Simulation summary

a-In-Ga-O (cation ratio In:Ga = 1:2), H atom (neighbours In at 1.86 Å (which has 4 O), In at 1.97 Å (5 O); nearest O at 2.58 and 2.58 Å) at interstitial H (charge -1; as H on metal; nearest metals In at 1.9 Å, In at 2.0 Å, Ga at 3.2 Å, Ga at 3.2 Å and In at 3.5 Å) / LAK on r2SCAN geometries (remark: such values missed their lab check, which had only other elements; a learned potential made the glass; usually not the lowest form at this charge; includes a lasting rearrangement of the glass) / ²H NMR quadrupolar coupling parameter C_Q: 0.042 MHz / electric field gradient asymmetry parameter: 0.54
a-Ga-Zn-O (cation ratio Ga:Zn = 1:5), H atom (of a hydroxyl; nearest O at 0.975 and 2.38 Å; its O has Zn at 2.00 Å (which has 4 O), Zn at 2.01 Å (4 O), Zn at 2.04 Å (4 O)) at interstitial H (charge -1; as a hydroxyl; nearest metals Zn at 2.2 Å, Zn at 2.4 Å, Zn at 2.4 Å, Zn at 2.4 Å and Zn at 2.8 Å) / r²SCAN (remark: such values missed their lab check, which had only other elements; a learned potential made the glass; it may ionize in a larger cell; metals trap two of the electrons, and in HSE06 such forms are almost never as stable as charge +1; includes a lasting rearrangement of the glass) / ²H NMR quadrupolar coupling parameter C_Q: 0.272 MHz / electric field gradient asymmetry parameter: 0.04